Computed values

Compound; Symmetry; System; Method; Density of electronic states g(E) within roughly 0.4 eV on either side of the Fermi level [states/eV per atom]
Al3InN3P; Cm; In_Al^{×} (site 1 of 3), 24-atom supercell; GGA-PBEsol; 0.123